Calculated properties

With GGA-PBEsol, we obtain for Bi1 Dy1 O6 Sr2 (space group Fm-3m) (external pressure of 4 GPa) an average volume per atom of 15 A^3/atom.
With HSE, we obtain for CaRhSe3 (space group Cmcm) a density of electronic states g(E) within roughly 0.2 eV on either side of the Fermi level of 0.292 states/eV per atom.